First-principles data

HSE06+D3 gives Cs3Sb in P63/mmc a formation energy from the elements of -0.4 eV/atom.